Mg2GaPN4 (Pc), atoms: as cut, against: CdTe
functional: G₀W₀@r2SCAN
calculated G₀W₀ quasiparticle band gap: 5.48 eV

sodium barium copper oxide NaBa₁₅Cu₈O₂₄ (C2)
functional: r2SCAN+U
max. atomic moment: 0.50 μB
magnetization: 0.00 T

pyrochlore Gd₂Hf₂O₇
functional: an estimate of Ce³⁺'s light (r2SCAN+U ΔSCF and a learned potential's force constants, scaled to measurement)
predicted energy of the 5d–4f luminescence of Ce³⁺: 3.24 eV

molybdenum nickel phosphide Mo₂NiP (C2/m)
functional: r²SCAN
ρ: 8.97 g cm⁻³
decomposition energy (negative if stable): 19 meV/atom
E_coh per atom: 5.24 eV atom⁻¹
DOS at EF: 0.61 per eV per atom

strontium gallium nitride Sr₃Ga₂N₄ (Pnna)
functional: HSE06 with spin-orbit coupling
minimum direct gap minus fundamental gap from HSE06 with spin-orbit coupling: 0.00 eV
decrease in the HSE06 bandgap on including SOC: 0.00 eV

calcium bismuth selenide CaBi₂Se₄ (P2/m), (100) facet
functional: r²SCAN
specific surface energy: 0.2 J/m²

titanium molybdenum silicide Ti₄Mo₂Si₅ (Ibam)
functional: r²SCAN
net magnetization: 0.0 Bohr magnetons per atom

calcium chromium tungsten oxide Ca₂CrWO₆ (P2₁/c)
functional: r2SCAN+U
volume per atom: 11 Å³ per atom

thallium vanadium oxide Tl₄V₂O₇ (P-3m1)
functional: HSE
net magnetization: 0.0 Bohr magnetons per atom

rhenium germanide ReGe₂ (C2/m), (40-1) facet
functional: r²SCAN
workfunction: 4.7 eV

zirconium tin carbide Zr₃SnC (Pm-3m)
functional: r2SCAN+rVV10
volume per atom: 19 Å³ per atom

SrPd2Zn3 (P6/mmm), (10-10) surface
functional: r²SCAN
specific surface energy: 1.0 J/m²

cesium sodium rhodium fluoride Cs₂NaRhF₆ (Fm-3m)
functional: r2SCAN+rVV10
volume per atom: 16 Å³ per atom

ZrGe2O6 (P42/mnm)
functional: r²SCAN
ρ: 5.85 g cm⁻³
decomposition energy (negative if stable): 124 meV/atom
E_coh per atom: 5.74 eV atom⁻¹

intermetallic Ta₅W₄(107) surface (I4/mmm)
functional: r²SCAN
specific surface energy: 3.2 J/m²

monoclinic LaTaO₄ (P2₁/c), Ti atom occupying a Ta lattice site
functional: the study of a defect (r2SCAN, against HSE06's band edges)
formation energy of the defect with the Fermi level at mid-gap, under growth conditions that favour it: 0.33 eV